Simulation summary

DFT (r2SCAN) gives B<sub>2</sub>LaNi<sub>5</sub> (space group Immm, orthorhombic) an absorption of a small sphere in water (400 to 700 nm) of 15 μm²/μm³ and an absorption of a small sphere in water (700 to 1350 nm) of 3.7 μm²/μm³.

r2SCAN+rVV10 gives CaInBi (space group Pnma) an absorption of a small sphere in water (400 to 700 nm) of 13 μm²/μm³ and an absorption of a small sphere in water (700 to 1350 nm) of 4.2 μm²/μm³.

DFT (r2SCAN) predicts that AuPdPtZr (space group I-4m2, tetragonal) has an absorption of a small sphere in water (400 to 700 nm) of 9.5 μm²/μm³ and an absorption of a small sphere in water (700 to 1350 nm) of 3.2 μm²/μm³.

DFT (r2SCAN) predicts that Cu2SnO3 (space group Imm2) has an absorption of a small sphere in water (400 to 700 nm) of 20 μm²/μm³ and an absorption of a small sphere in water (700 to 1350 nm) of 11 μm²/μm³.

DFT (r2SCAN) gives Al<sub>4</sub>Ra (space group I4/mmm, tetragonal) an absorption of a small sphere in water (400 to 700 nm) of 9.2 μm²/μm³ and an absorption of a small sphere in water (700 to 1350 nm) of 4.4 μm²/μm³.

DFT (r2SCAN) predicts that δ-WN (space group P-6m2) has an absorption of a small sphere in water (400 to 700 nm) of 30 μm²/μm³ and an absorption of a small sphere in water (700 to 1350 nm) of 1.6 μm²/μm³.

DFT (r2SCAN) gives NiSc<sub>2</sub>Zn (space group P4/mmm, tetragonal) an absorption of a small sphere in water (400 to 700 nm) of 19 μm²/μm³ and an absorption of a small sphere in water (700 to 1350 nm) of 10 μm²/μm³.

DFT (r2SCAN) predicts that Ag<sub>2</sub>Ba<sub>2</sub>LaO<sub>8</sub>Ta (space group P4/mmm, tetragonal) has an absorption of a small sphere in water (400 to 700 nm) of 7.1 μm²/μm³ and an absorption of a small sphere in water (700 to 1350 nm) of 22 μm²/μm³.

DFT (r2SCAN) predicts that Ge<sub>4</sub>La<sub>3</sub>Ni<sub>2</sub>Pd<sub>2</sub> (space group Immm, orthorhombic) has an absorption of a small sphere in water (400 to 700 nm) of 17 μm²/μm³ and an absorption of a small sphere in water (700 to 1350 nm) of 8.1 μm²/μm³.

r2SCAN+rVV10 gives Sb<sub>5</sub>Sn<sub>4</sub>Zn (space group R3m, rhombohedral) an absorption of a small sphere in water (400 to 700 nm) of 9.9 μm²/μm³ and an absorption of a small sphere in water (700 to 1350 nm) of 5.0 μm²/μm³.

DFT (r2SCAN) predicts that TmZn (space group Pm-3m, cubic) has an absorption of a small sphere in water (400 to 700 nm) of 16 μm²/μm³ and an absorption of a small sphere in water (700 to 1350 nm) of 6.9 μm²/μm³.

DFT (r2SCAN) predicts that C<sub>2</sub>Sb<sub>3</sub>Sc<sub>6</sub> (space group I4/mmm, tetragonal) has an absorption of a small sphere in water (400 to 700 nm) of 10 μm²/μm³ and an absorption of a small sphere in water (700 to 1350 nm) of 5.4 μm²/μm³.